When TmTh2Pt2AgPbSn2 (space group P3m1) is calculated with HSEsol, the average volume per atom is 25 Å³ per atom.
When LiCaMgPTe (space group P3m1) is calculated with r2SCAN, the average volume per atom is 24 Å³ per atom.
When Tl2V3O7 (space group P31c) is calculated with r2SCAN+U (remark: the magnetic order is undecided), the total magnetic moment per atom is 0.2 Bohr magnetons per atom.
When BeTa4Se8 (space group F-43m) is calculated with r2SCAN+rVV10, the average volume per atom is 21 Å³ per atom.
We ran r2SCAN+rVV10 on Ta3S2 (space group Aem2) (remark: only rough, in a semimetal) and found that its ratio of the two largest principal plasma energies (smaller/larger) is 0.88.
We ran r2SCAN+rVV10 on Al2Si5C5N2 (space group R3m) and found that its calculated direct band gap is 2.29 eV.
When a (02-21)-oriented surface of L11 PtCu is calculated with r2SCAN, the work function is 5.2 eV.
We ran DD-r2SCANH with spin-orbit coupling on Ba(BrO3)2·H2O (space group Cc) and found that its energy by which the lowest direct gap exceeds the band gap with the DD-r2SCANH functional is 0.05 eV.